Computed values

- Ni3PdGe4 (Pm, #6), [001], [010] shear strain component = +4.5%: SevenNet-0 (machine-learned potential) total energy per atom referenced to zero strain 2.794 meV per atom, shear stress σ_s 1.363 GPa
- Ga2In2AsSb3 (Pm, #6), (100) in-plane biaxial strain of -2%: DFT-r2SCAN total energy per atom referenced to zero strain 8.993 meV per atom, average in-plane stress (tensile positive) -2.410 GPa